Calculated properties

When a free-standing (100) slab of polar orthorhombic (Pca21) Hf₀.₅Zr₀.₅O₂ with 6 cation layers (polar axis c, Hf and Zr in alternate planes, 1×2 cell, bare, doped with 1 Ba for Hf and 1 O vacancy per 51 Å² cell, dopants in the second cation layer at the face with the lower vacuum level before doping) is calculated with PBEsol on r2SCAN+rVV10 geometries (remark: not checked against measurements; includes a lasting rearrangement of the host), the solution energy per Ba, taking up rock-salt BaO and giving off monoclinic HfO₂ is 0.509 eV per Ba and the doping-induced change in the vacuum-level step (face with the higher undoped vacuum level minus face with the lower) is 0.33 eV.
When a free-standing (001) film of 6 cation layers cut from monoclinic (P21/c) ZrO2 (2×1 cell, bare, doped with 1 Ba for Zr and 1 O vacancy per 54 Å² cell, dopants in the second cation layer) is calculated with one-shot HSE06 on r2SCAN+rVV10 orbitals and geometries (remark: not checked against measurements; includes a lasting rearrangement of the host), the solution energy per Ba, taking up rock-salt BaO and giving off monoclinic ZrO₂ is 0.533 eV per Ba.